{"compound": "amorphous InGaZnO4 of low density (4.75 g/cm³)", "system": "O atom (bonded to 3 In and 1 Zn; 3.35 Å from the defect) at an O vacancy (charge +2; the missing O was bonded to 2 In and 1 Zn; nearest metals In at 2.2 Å, Zn at 2.3 Å, In at 2.4 Å, Ga at 3.2 Å and In at 3.5 Å)", "method": "r²SCAN", "remark": "not checked against measurements; a learned potential made the glass; includes a lasting rearrangement of the glass; without the cell's charged background, about 0.2 eV higher per unit of positive charge; with the core hole its sign may differ", "initial-state contribution to the O 1s binding energy shift from the average over O atoms in the defect-free film [eV]": 0.14, "initial-state ΔBE(O 1s) vs. the same atom without the defect [eV]": -0.65}